We ran GFN1-xTB (tight binding) on epsilon-Ti2N (space group P42/mnm) (-0.75% uniaxial strain along [110]) and found that its wavenumber of the lowest-lying optical phonon at the Brillouin zone centre (negative if imaginary) is -140.8 cm-1.
We ran HSE06 hybrid DFT on Cd5MgTe6 (space group #21) and found that its theoretical energy band gap is 1.8 eV.
When Co3Ga4Mn (space group #123) is calculated with rVV10, the V/N is 12 Å3/atom.
We ran r2SCAN meta-GGA on Cd2HgMg3Te6 (space group #156) (remark: without LO-TO splitting) and found that its maximum zone-center phonon frequency (no LO-TO splitting) is 273 cm-1.
When WMo2 (space group Fd-3m) (on the lattice of WCr2) is calculated with r2SCAN meta-GGA, the DOS near E_F (about ±0.2 eV) is 0.890 states/eV per atom.
We ran r2SCAN meta-GGA on CdN2Si (space group #122) (P = 15 GPa) (remark: without LO-TO splitting) and found that its maximum zone-center phonon frequency (no LO-TO splitting) is 991 cm-1.
When Ba2Mg2OP2 (space group #139) is calculated with PBE0, the theoretical direct band gap is 1.814 eV.
We ran rev-vdW-DF2 on GaSi2HS (space group P3m1) and found that its conduction-band effective mass is 0.23 m_e.
We ran DD-r2SCANH on Ba2Br7Ca2I (space group #8) (fixed Sr2Ca2IBr7 cell) and found that its theoretical direct band gap is 6.271 eV.
When Tl3VSe4 (space group I-43m) is calculated with vdW-DF2, the V/N is 34 Å3/atom.
When Al2As2In2PSb (space group #6) is calculated with DFT (PBEsol) (remark: doubtful), the directional harmonic mean hole mass ⟨1/m_h*⟩⁻¹ is 0.125 m_e.
When CaF4Pb (space group #141) is calculated with PET-MAD-S 1.6 (machine-learned potential) (remark: without LO-TO splitting), the maximum zone-center phonon frequency (no LO-TO splitting) is 353 cm-1.
We ran DFT (PBEsol) on CdCs2P2Zn (space group #187) and found that its theoretical direct band gap is 0.193 eV.
We ran DFT (PBEsol) on AlGaNP (space group #1) (uniaxial strain ε = +1.5% along [100]) and found that its V/N is 15 Å3/atom.
We ran HSE06 hybrid DFT on BaCu2 (space group #227) and found that its theoretical energy band gap is 0.0 eV.
When Si3C2 (space group Cm) is calculated with MEAM (force field) (remark: doubtful: it relaxed to a cell whose proportions differ from the given one's by over 8%), the wavenumber of the lowest-lying optical phonon at the Brillouin zone centre (negative if imaginary) is -224.1 cm-1.
When Al2GaNP2 (space group #44) is calculated with PET-OMat-S (machine-learned potential), the arithmetic mean of the Voigt and Reuss shear moduli is 57.18 GPa, the Young's modulus E in the Hill approximation is 144.0 GPa, the Hill-averaged Poisson ratio is 0.259, the empirical-model Hv is 8.635 GPa, the polycrystalline longitudinal elastic wave velocity v_l is 7.389 km/s and the aggregate shear-wave velocity V_S is 4.212 km/s.
When BaCdGaPd (space group #160) is calculated with DFT (PBEsol), the theoretical energy band gap is 0.0 eV.
We ran HSE06 hybrid DFT on CSnSr (space group #129) (fixed SrSnN cell) and found that its DOS near E_F (about ±0.2 eV) is 0.228 states/eV per atom.
When Ag2PSr (space group #119) is calculated with r2SCAN+rVV10 (remark: doubtful: it includes the strain energy of another functional's geometry), the ΔE_f is -0.4 eV atom⁻¹.
When Au2Sb (space group Fm-3m) is calculated with SevenNet-l3i5 (machine-learned potential), the V/N is 24 Å3/atom.
We ran TASK on CdMgO4Zn2 (space group #160) and found that its directional harmonic mean hole mass ⟨1/m_h*⟩⁻¹ is 0.979 m_e.
We ran HSE12s on AgS2Sc (space group #113) and found that its directional harmonic mean hole mass ⟨1/m_h*⟩⁻¹ is 0.563 m_e, its arithmetic mean of the Voigt and Reuss shear moduli is 35.15 GPa, its Young's modulus E in the Hill approximation is 91.07 GPa, its elastic modulus C11 is 115.2 GPa, its elastic modulus C12 is 46.18 GPa and its elastic modulus C13 is 56.67 GPa.
When CGeSiSn (space group #156) (P = 10 GPa) is calculated with PBEsol+SOC, the DOS near E_F (about ±0.2 eV) is 0.063 states/eV per atom.